| Formula | Symmetry | Theory | Remark | Energy of formation [eV per atom] |
|---|---|---|---|---|
| Ru2Co3Au3 | P4mm | RPBE | doubtful: it includes the strain energy of another functional's geometry | 0.34 |
| Lu3Cr6NiC2 | #63 | PBE | - | 0.01 |